amorphous In-Ga-Zn oxide (In:Ga:Zn = 1:4:1), Ga atom (neighbours O at 1.80, 1.83, 1.98 and 2.23 Å; nearest metal Zn at 2.62 Å; 1.98 Å from the defect) at an O vacancy (charge +1; the missing O was bonded to 1 Ga and 2 Zn; nearest metals Zn at 1.6 Å, Ga at 2.0 Å, Zn at 2.2 Å, Ga at 3.2 Å and In at 3.6 Å)
functional: HSE06 on r2SCAN geometries
remark: not checked against measurements; a learned potential made the glass; this method's Ga and In couplings were 30 to 70% too small in two measured radicals; the isotropic part lacks core polarization; this form is never the stable one in HSE06
⁶⁹Ga isotropic HFC constant: 885 MHz
smallest-magnitude principal value of the ⁶⁹Ga hyperfine tensor: 828 MHz
principal ⁶⁹Ga hyperfine coupling constant of intermediate magnitude: 831 MHz
largest-magnitude principal value of the ⁶⁹Ga hyperfine tensor: 994 MHz

a-In–Ga–Zn–O with cation ratio In:Ga:Zn = 2:1:3, O atom (bonded to 2 In and 1 Ga; 3.75 Å from the defect) at interstitial H (charge -1; as H on metal; nearest metals In at 1.7 Å, Ga at 2.6 Å, Zn at 2.7 Å, Ga at 2.8 Å and Zn at 3.1 Å)
functional: LAK on r2SCAN geometries
remark: such values missed their lab check; a learned potential made the glass; usually not the lowest form at this charge; includes a lasting rearrangement of the glass
¹⁷O quadrupolar coupling constant C_Q: -4.83 MHz

the gas-phase reaction ZnMe(OiPr) → ZnMe + OiPr
functional: a collision-limit estimate on ωB97M-V//PBE0-D3(BJ)
remark: not checked against measurements
log10 of the upper limit to the high-pressure-limit rate constant (s⁻¹) at 200 °C: -22.4
log10 of the upper limit to the high-pressure-limit rate constant (s⁻¹) at 300 °C: -15.3
log10 of the upper limit to the high-pressure-limit rate constant (s⁻¹) at 400 °C: -10.2

O in the Σ11 (113) symmetric grain boundary with a [1-10] tilt axis in bcc Mo, interstitial, 1.01 solute atoms/nm²
functional: PBEsol + Landauer transport
remark: the same calculation in r2SCAN missed its lab check on pure metals' clean boundaries; may not be converged
change in specific resistance relative to the clean grain boundary: 0.084 fΩ m²
specific resistance: 0.900 fΩ m²
mean electron reflectivity: 53.1 %
conductance per area from the Landauer formula: 0.5904 ×10¹⁵ S/m²

bare Ru(0001) surface relative to amorphous HfO2 with 6.7 OH nm⁻², initial uptake of (1-ethyl-1,4-cyclohexadiene)(ethylbenzene)ruthenium with no inhibitor, partial pressure of the precursor: 10 Pa
functional: transition-state theory on r2SCAN+rVV10 (no better than guessing on published processes)
remark: this method missed its lab check on sticking probabilities; first steps on ideal surfaces, not a film's selectivity; one patch of a glass that a learned potential made; the limits are for a further step that takes 1 s or no time; this approach missed its lab check on selectivity; uptake on HfO2 may be too low; uptake on Ru(0001) may be too high
lower bound on log10 of the ratio of uptake rates, Ru(0001) to HfO2, at 150 °C: 0.0
lower bound on log10 of the ratio of uptake rates, Ru(0001) to HfO2, at 250 °C: 7.6
lower bound on log10 of the ratio of uptake rates, Ru(0001) to HfO2, at 350 °C: 7.4
upper limit of the common logarithm of the uptake rate on Ru(0001) divided by that on HfO2, 150 °C: 10.3
upper limit of the common logarithm of the uptake rate on Ru(0001) divided by that on HfO2, 250 °C: 12.2
upper limit of the common logarithm of the uptake rate on Ru(0001) divided by that on HfO2, 350 °C: 13.5

single Co atom adsorbed on clean GaN(10-10)
functional: r2SCAN+rVV10
remark: this method missed its lab check on barriers; functionals disagree on its spin
E_a for hopping along the second-fastest diffusion direction: 1.271 eV

CH3NCH2 adsorbate on W(110)
functional: RPBE//rev-vdW-DF2
remark: the same calculation in rev-vdW-DF2 missed its lab check on binding energies
harmonic free energy of adsorption at 10 Pa and 200 °C: -0.46 eV
harmonic free energy of adsorption at 10 Pa and 300 °C: -0.19 eV
harmonic free energy of adsorption at 10 Pa and 400 °C: 0.09 eV

the gas-phase dissociative electron attachment e⁻ + MoCl(NMe2) → Mo(NMe2)⁻ + Cl
functional: r2SCAN-D4//ωB97X-D3(BJ)
remark: not checked against measurements
thermochemical threshold at 0 K: 4.21 eV

monoclinic HfO2 [P21/c], Nb on Hf's site next to interstitial N, charge +2, C1 symmetry, local vibrational mode: the only one
functional: HSE06 at r2SCAN's lattice
remark: its lab check passed, but had no case like this
ω_harm: 973 cm-1

As_2O≡Ga• centre near the interface of Al2O3 on Ga-terminated GaAs(001), 0.5 Å into the GaAs from interface 2, the lower cation-terminated (001) face of GaAs against Al2O3, total charge +1, reaction: Ga-H + H in a bond of the channel → bare Ga + H2
functional: DFT-HSE06
remark: one path at one site in one model; the bonds that change differ from those named; not checked against measurements
E_saddle w.r.t. isolated dangling bond (q = 0) + H2(g) + hole at the GaAs VB edge: 0.45 eV
final-state energy relative to the isolated neutral dangling bond, gas-phase H2 and a hole at the GaAs VBM: -0.71 eV

pristine Si(100) in the p(2×2) asymmetric-dimer structure, band of the antisymmetric deformation of CH3 bonded to C (mixed with the antisymmetric deformation of CH3 bonded to N; scissor of CH2 bonded to C and N; 8 modes per cell) at the reacting site after the step Hf(NEtMe)4 → Hf(NEtMe)3* + NEtMe*, 1.2 nm² per periodic cell
functional: r2SCAN+rVV10
remark: the product may have lower forms
mean harmonic wavenumber weighted by IR intensity: 1482 cm-1
harmonic freq. (deuterated, H → D): 1077 cm-1

vapor-phase oxidative addition (OA) step Ni(PF3)3 + Si2H6 → Ni(SiH3)2(PF3)3
functional: ωB97X-D3(BJ)
Hirshfeld charge of Ni in the first reactant: -0.19 e
length of the reacting Si–Si bond in the second reactant: 2.33 Å
Mayer bond order (MBO) of the second reactant's reacting Si–Si bond: 0.95
partial atomic charge (Hirshfeld) on the reacting silicon of the second reactant: 0.2 e

[MoO(O2)2(H2O)2](aq), pentagonal bipyramidal, singlet, ligand bound by 4 O; ligand, in any protonation state: peroxide
functional: B3LYP-D4/C-PCM with 12 explicit outer waters
average distance between Mo and the ligand's coordinating O: 1.950 Å
mean Mo–oxo bond distance: 1.680 Å
⟨r(Mo–OH2)⟩: 2.205 Å
number of hydrogen bonds accepted from the solute by outer-shell water molecules: 4
total number of HBs accepted from the outer solvating waters: 3

reaction Hacac* → acac* + H* on Al/Rh-terminated RhAl(110), Hacac: acetylacetone (enol), acac: acetylacetonate
functional: harmonic transition-state theory on rev-vdW-DF2
remark: this method missed its lab check on barriers
log10(k_f/s⁻¹) at 200 °C: 10.9
log10(k_f/s⁻¹) at 300 °C: 11.4
log10(k_f/s⁻¹) at 400 °C: 11.7
log10 k_b (s⁻¹ per site, unit coverages) at 300 °C: 4.3
log10 of the probability of reaction per surface impingement from the gas at 300 °C: 0.0

amorphous WO3 with 4.1 OH/nm² (model of the native oxide on W), tricarbonyl(2,3-dimethylbutadiene)ruthenium adsorbed, in-plane cell area 1.46 nm²
functional: HSE06-D3(BJ)//r2SCAN+rVV10
remark: not checked against measurements; one patch of a glass that a learned potential made
non-dissociative adsorption energy (negative if bound): -0.70 eV

isolated neutral K–Pb atom pair, lowest-energy state found, zero impact parameter, as a function of c.m. collision energy
functional: scalar-relativistic PBE0
remark: not checked against measurements
apsis of the collision at 300 eV: 0.890 Å
apsis of the collision at 1000 eV: 0.641 Å
apsis of the collision at 3000 eV: 0.4486 Å